First-principles data

crystal	space group	theory	total magnetic moment per atom [μB/atom]
LaAu3	Pmmn, no. 59	r2SCAN+rVV10	0.00
Mg3Pt	P63/mmc	DFT-r2SCAN	0.00
Rb2MgTe2	Ibam, no. 72	r2SCAN+rVV10	0.00
CaZrNi2Bi2	I-42d, no. 122	r2SCAN+rVV10	0.00
NaLi3O	R3m	DFT-r2SCAN	0.00
Ca3Ni4In4	I-43m, no. 217	DFT-r2SCAN	0.00
LiMnF3	R3c, no. 161	r2SCAN+U	0.00
Na3NbS4	I-43m, no. 217	DFT-r2SCAN	0.00
Na2Hf(OH)6	R-3, no. 148	r2SCAN+rVV10	0.00
Li15Mg6Cu15Sb4	R-3m	DFT-PBEsol	0.00
CsPd2Bi2	I4/mmm, no. 139	DFT-r2SCAN	0.00
olivine Cd2GeO4	-	DFT-r2SCAN	0.00
YPaPoO6	Cmcm, no. 63	DFT-r2SCAN	0.00
Cd2B5O9At·H2O	P1, no. 1	DFT-r2SCAN	0.00
scheelite-type SrWO4	-	DFT-HSE06	0.00
BaPb2Cl6	P-62m, no. 189	r2SCAN+rVV10	0.00